Calculations on C24H16Cl4Hg2N6 (P-1) with r2SCAN+rVV10 yield a Bader partial charge averaged over Hg sites of 0.94 e, a Bader partial charge averaged over C sites of 0.27 e, a Bader partial charge averaged over N sites of -1.28 e, a Bader partial charge averaged over H sites of 0.09 e and a Bader partial charge averaged over Cl sites of -0.55 e.
Calculations on La3Pt4In7 (C2/m) with r2SCAN yield a Bader partial charge averaged over La sites of 1.56 e, a Bader partial charge averaged over Pt sites of -1.50 e and a Bader partial charge averaged over In sites of 0.19 e.
With r2SCAN, we obtain for CuScZrSe4 (Imma) a Bader partial charge averaged over Cu sites of 0.50 e, a Bader partial charge averaged over Sc sites of 1.79 e, a Bader partial charge averaged over Zr sites of 2.04 e and a Bader partial charge averaged over Se sites of -1.08 e.
Calculations on Y5Ge3O (P63/mcm) with r2SCAN yield a Bader partial charge averaged over Y sites of 1.61 e, a Bader partial charge averaged over Ge sites of -2.18 e and a Bader partial charge averaged over O sites of -1.53 e.
Calculations on Cs2AlU3O12 (R-3m) with r2SCAN yield a Bader partial charge averaged over Cs sites of 0.91 e, a Bader partial charge averaged over Al sites of 2.60 e, a Bader partial charge averaged over U sites of 3.03 e and a Bader partial charge averaged over O sites of -1.13 e.
With r2SCAN, we obtain for LuNiBC (P4/nmm) a Bader partial charge averaged over Lu sites of 1.86 e, a Bader partial charge averaged over Ni sites of -0.14 e, a Bader partial charge averaged over B sites of 0.53 e and a Bader partial charge averaged over C sites of -2.24 e.
With r2SCAN, we obtain for Ag5Au4Zn2 (P2/m) a Bader partial charge averaged over Ag sites of 0.14 e, a Bader partial charge averaged over Au sites of -0.44 e and a Bader partial charge averaged over Zn sites of 0.53 e.
With r2SCAN, we obtain for Mg3TaRh4 (R-3m) a Bader partial charge averaged over Mg sites of 1.59 e, a Bader partial charge averaged over Ta sites of 1.41 e and a Bader partial charge averaged over Rh sites of -1.54 e.
With r2SCAN+rVV10, we obtain for tetragonal Rb2TeI6 (P4/mnc) a Bader partial charge averaged over Rb sites of 0.85 e, a Bader partial charge averaged over Te sites of 0.90 e and a Bader partial charge averaged over I sites of -0.43 e.
With r2SCAN, we obtain for MnAuZn4 (P6/mmm) a Bader partial charge averaged over Mn sites of 0.68 e, a Bader partial charge averaged over Au sites of -0.96 e and a Bader partial charge averaged over Zn sites of 0.07 e.
With r2SCAN+rVV10, we obtain for C8H10Br3NO8Pb (P-1) a Bader partial charge averaged over N sites of -1.27 e, a Bader partial charge averaged over H sites of 0.59 e, a Bader partial charge averaged over Pb sites of 1.49 e, a Bader partial charge averaged over C sites of 0.50 e, a Bader partial charge averaged over O sites of -1.25 e and a Bader partial charge averaged over Br sites of -0.06 e.
With r2SCAN, we obtain for Nb2Co2InBi (I-42d) a Bader partial charge averaged over Nb sites of 1.09 e, a Bader partial charge averaged over Co sites of -0.91 e, a Bader partial charge averaged over In sites of -0.05 e and a Bader partial charge averaged over Bi sites of -0.31 e.
With r2SCAN, we obtain for Pt3Cu3Zn2 (Pmmm) a Bader partial charge averaged over Pt sites of -0.64 e, a Bader partial charge averaged over Cu sites of 0.23 e and a Bader partial charge averaged over Zn sites of 0.61 e.
Calculations on SrCaInSn (F-43m) with r2SCAN yield a Bader partial charge averaged over Sr sites of 1.28 e, a Bader partial charge averaged over Ca sites of 1.33 e, a Bader partial charge averaged over In sites of -1.06 e and a Bader partial charge averaged over Sn sites of -1.56 e.
With r2SCAN+rVV10, we obtain for Na2CdSnS4 (I-4) a Bader partial charge averaged over Na sites of 0.86 e, a Bader partial charge averaged over Cd sites of 0.93 e, a Bader partial charge averaged over Sn sites of 1.62 e and a Bader partial charge averaged over S sites of -1.07 e.
With r2SCAN, we obtain for ZnGa3 (P4/mmm) a Bader partial charge averaged over Zn sites of 0.06 e and a Bader partial charge averaged over Ga sites of -0.02 e.
With r2SCAN, we obtain for AgIn2Ga9 (P4/mmm) a Bader partial charge averaged over Ag sites of -0.25 e, a Bader partial charge averaged over In sites of 0.22 e and a Bader partial charge averaged over Ga sites of -0.02 e.
With r2SCAN, we obtain for Ag6ZnGa5 (C2/m) a Bader partial charge averaged over Ag sites of -0.15 e, a Bader partial charge averaged over Zn sites of 0.22 e and a Bader partial charge averaged over Ga sites of 0.13 e.
Calculations on MnPt14Cu (P4/mmm) with r2SCAN yield a Bader partial charge averaged over Mn sites of 1.13 e, a Bader partial charge averaged over Pt sites of -0.12 e and a Bader partial charge averaged over Cu sites of 0.50 e.
Calculations on Sr2SeAt2 (P-3m1) with r2SCAN+rVV10 yield a Bader partial charge averaged over Sr sites of 1.50 e, a Bader partial charge averaged over Se sites of -1.53 e and a Bader partial charge averaged over At sites of -0.74 e.
With r2SCAN, we obtain for CaNi2Sb2 (I4/mmm) a Bader partial charge averaged over Ca sites of 1.43 e, a Bader partial charge averaged over Ni sites of -0.28 e and a Bader partial charge averaged over Sb sites of -0.43 e.
Calculations on Ce2Ni5C3 (P4/mbm) with r2SCAN yield a Bader partial charge averaged over Ce sites of 1.57 e, a Bader partial charge averaged over Ni sites of -0.06 e and a Bader partial charge averaged over C sites of -0.94 e.
Calculations on Cs2Ce2ScS6 (C2/m) with r2SCAN+rVV10 yield a Bader partial charge averaged over Cs sites of 0.82 e, a Bader partial charge averaged over Ce sites of 1.95 e, a Bader partial charge averaged over Sc sites of 1.89 e and a Bader partial charge averaged over S sites of -1.24 e.
Calculations on C3H10Cu2N14 (P-1) with r2SCAN+rVV10 yield a Bader partial charge averaged over Cu sites of 1.09 e, a Bader partial charge averaged over C sites of 0.31 e, a Bader partial charge averaged over N sites of -0.34 e and a Bader partial charge averaged over H sites of 0.17 e.
With r2SCAN, we obtain for Rh4Zn3Si (I4/mmm) a Bader partial charge averaged over Rh sites of -0.57 e, a Bader partial charge averaged over Zn sites of 0.50 e and a Bader partial charge averaged over Si sites of 0.79 e.
With r2SCAN+U+rVV10, we obtain for FeCr2O8(NO2) (C2/m) a Bader partial charge averaged over Fe sites of 2.02 e, a Bader partial charge averaged over Cr sites of 2.21 e, a Bader partial charge averaged over N sites of 1.03 e and a Bader partial charge averaged over O sites of -0.75 e.
With r2SCAN, we obtain for K2SnSi6O15 (P-1) a Bader partial charge averaged over K sites of 0.90 e, a Bader partial charge averaged over Sn sites of 2.71 e, a Bader partial charge averaged over Si sites of 3.34 e and a Bader partial charge averaged over O sites of -1.64 e.
Calculations on La2YAl3 (Cmmm) with r2SCAN yield a Bader partial charge averaged over La sites of 1.06 e, a Bader partial charge averaged over Y sites of 1.40 e and a Bader partial charge averaged over Al sites of -1.17 e.
With r2SCAN+rVV10, we obtain for La2OI3 (C2/m) a Bader partial charge averaged over La sites of 1.75 e, a Bader partial charge averaged over O sites of -1.39 e and a Bader partial charge averaged over I sites of -0.67 e.
Calculations on Ba5Sn2Bi (I4/mcm) with r2SCAN yield a Bader partial charge averaged over Ba sites of 1.12 e, a Bader partial charge averaged over Sn sites of -1.71 e and a Bader partial charge averaged over Bi sites of -1.95 e.
With r2SCAN, we obtain for Zr2Au3Zn5 (Cmc21) a Bader partial charge averaged over Zr sites of 1.62 e, a Bader partial charge averaged over Au sites of -1.33 e and a Bader partial charge averaged over Zn sites of 0.15 e.
With r2SCAN+rVV10, we obtain for C10H11NO2S (P-1) a Bader partial charge averaged over C sites of 0.28 e, a Bader partial charge averaged over H sites of 0.06 e, a Bader partial charge averaged over O sites of -1.20 e, a Bader partial charge averaged over N sites of -1.29 e and a Bader partial charge averaged over S sites of 0.15 e.